Calculated properties

We ran r²SCAN on IrMgPtTi (I-4m2, #119) and found that its average interband ε₂ between 800 and 2500 nm is 25. When Br₂I₄PaRb₂ (C2/m, #12) is calculated with r2SCAN+rVV10, the conduction-band effective mass is 38.00 m_e. We ran r²SCAN on skutterudite Ir₂Se₃Sn₃ and found that its effective mass of conduction electrons within the a–b plane is 0.39 m_e and its electron mass parallel to the c-axis is 0.31 m_e. When Ca2MgIn2 (C2/m) is calculated with r²SCAN, the 44 component of the elastic stiffness tensor in Voigt notation is 25.1 GPa, the 55 component of the elastic stiffness tensor in Voigt notation is 16.7 GPa, the 66 component of the elastic stiffness tensor in Voigt notation is 29.4 GPa, the 15 component of the elastic stiffness tensor in Voigt notation is 6.4 GPa, the 25 component of the elastic stiffness tensor in Voigt notation is -5.5 GPa and the 35 component of the elastic stiffness tensor in Voigt notation is 7.8 GPa. When CuSc₂Zn (Cmcm, #63) is calculated with r²SCAN, the volume is 18 Å³ per atom. We ran r²SCAN on BiHfGe2O8 (I-4m2) and found that its L* is 45, its CIELAB a* is -1, its CIELAB b* (+ yellow, − blue) is 3 and its C* (CIELAB color) is 3. When AgAsRhSr (P4/nmm, #129) is calculated with r²SCAN, the average atomic basin volume of strontium from Bader analysis is 19.9 Å³, the average atomic basin volume of rhodium from Bader analysis is 17.6 Å³, the average atomic basin volume of silver from Bader analysis is 28.1 Å³ and the average atomic basin volume of arsenic from Bader analysis is 24.1 Å³. When Ba₂F₈PuTl (I-4m2, #119) is calculated with r2SCAN+U, the occupation n_6d per Pu atom is 0.9, the occupied Pu 6d band centre relative to the VBM is -5.63 eV, the occupation n_5f per Pu atom is 5.2, the occupied Pu 5f band centre relative to the VBM is -0.52 eV, the occupation n_2p per F atom is 5.6 and the occupied F 2p band centre relative to the VBM is -4.89 eV.